r2SCAN meta-GGA gives the (111) coherent twin boundary in cubic cadmium selenide (F-43m) (a rotation twin) (remark: not checked against measurements) a planar fault energy of -0.6 mJ/m² and an unrelaxed fault energy of -0.6 mJ/m².